DFT results

When an In atom (bonded to 6 O; 3.80 Å from the defect) at an O vacancy holding one H (charge -1; as H on metal; the missing O was bonded to 2 Ga and 1 Zn; nearest metals Zn at 1.7 Å, Ga at 1.7 Å, Ga at 2.9 Å, Ga at 3.5 Å and In at 3.8 Å) in underdense amorphous InGaZnO₄ of density 4.75 g/cm³ is calculated with r2SCAN meta-GGA (remark: such values missed their lab check, which had only other elements; a learned potential made the glass; metals trap two of the electrons, and in HSE06 such forms are almost never as stable as charge +1), the C_Q(¹¹⁵In) is 109 MHz and the η (EFG) is 0.27.